First-principles data

Compound; Space group; System; Method; Remark; me* [m₀]
Ba3SrZr2Pb2O12; I4mm; -; r2SCAN meta-GGA; -; 0.23
Cd3In2GeO8; Cm; -2% uniaxial strain along [100]; DFT-LDA; -; 0.16
SnPbO2; P4/nmm; -; rev-vdW-DF2; -; 0.31
K2AuYCl6; Fm-3m; -; r2SCAN meta-GGA; doubtful; 0.50
InGaAl2N4; P-6m2; at 2 GPa; r2SCAN meta-GGA; -; 0.20
CsRbPb2Cl6; P4/mmm; -; PBE+D3(BJ); -; 0.26
ZnSiN2 (zinc silicon nitride); R3m; -; PBE+D3(BJ); -; 0.22
YSc3InN5; Cm; -; GGA-PBEsol; -; 0.37
PX-phase PTO; -; +1% uniaxial strain along [110]; optB88-vdW; -; 1.07
Ba3O2S; I4/mmm; -; GGA-PBEsol; -; 0.42
BaZnOSe; Pm; +3% biaxial strain in the (001) plane; GGA-PBE; -; 0.38
h-BN; P63/mmc; -1.2% biaxial strain in the (0001) plane; LDA (VWN); -; 0.51
Ga2AlInSe6; Cm; -; GGA-PBE; -; 0.17
KLaTi2O6; Amm2; -; GGA-PBEsol; -; 0.97
Li6O2ClBr; P4/mmm; -; DFT-LDA; doubtful; 0.41
ordered Sn0.2Si0.8C; P3m1; -0.75% biaxial strain in the (0001) plane; GGA-PBEsol; -; 0.33
TaNbO5; Pmn2_1; -; MS2; -; 0.60
LiGeTaO5; C2/c; +2.4% uniaxial strain along [010], other dimensions held; GGA-PBE; -; 1.03
AlB3N4; Imm2; at 4.5 GPa; r²SCAN+D3(BJ); -; 0.62
ordered AlP0.5As0.5; R3m; +3% uniaxial strain along [0001], other dimensions held; r²SCAN+D4; -; 0.32
SnPt2S6; P-31m; -; PBE+D3(BJ); -; 0.74
KLiH2S2; P-4m2; -; r2SCAN meta-GGA; -; 0.53
Li8HfO6; R-3; +2.4% biaxial strain in the (0001) plane; r2SCAN meta-GGA; -; 1.54
BaAlSiH; P3m1; -; GGA-PBE; -; 0.29